Calculated properties

Q: What does r²SCAN give for Mg3ZrAg4 (P4/mmm)?
A: The density is 6.605 g/cm³, the mean distance to the nearest neighbour is 2.894 Å, the lattice constant a is 4.727 Å, the lattice constant c is 6.701 Å and the mean distance from the Zr site to its 8 nearest neighbours is 2.903 Å.